formula & system & functional & remark & result \\
\hline
(CH3)3CNH2 on Ni(111) & - & rev-vdW-DF2 & this method missed its lab check & adsorption energy (negative if bound) -1.24 eV; formation energy (against CH4(g), NH3(g) and H2(g)) 1.36 eV \\
amorphous In-Zn oxide (In:Zn = 1:1) & O atom (bonded to 2 In and 1 Zn; 3.25 Å from the defect) at an O vacancy (charge 0; the missing O was bonded to 2 In and 1 Zn; nearest metals In at 1.7 Å, Zn at 2.0 Å, In at 2.2 Å, In at 3.1 Å and Zn at 3.8 Å) & HSE06 on r²SCAN geometries & such values missed their lab check; a learned potential made the glass & quadrupole coupling C_Q of ¹⁷O 2.96 MHz \\
Si3N4(0001) (β phase, NH2: 6.0 nm⁻², NH: 6.0 nm⁻²) & C atom (in C6O6W; bonded to O and W, and to N of the surface) of reacted W(CO)6 (turned into C6H2NO6W (with NH2 from the slab, on Si)), adsorption density 0.67 nm⁻² & r²SCAN on r²SCAN+rVV10 geometries & other products may be lower & Bader charge of C (ground state) 1.07 e \\
H-terminated Ge(110) except at the reaction site & reaction SiH2Cl* + H* → SiH2* + HCl(g) (elimination from an adsorbed fragment; the group's Cl leaves with the other site's H) at two bonded surface atoms (Ge-SiH2Cl and Ge-H), 1.36 nm² surface cell & r²SCAN+rVV10 & other bonds change too & zero-point correction to the reaction energy (to the separated products) -0.06 eV \\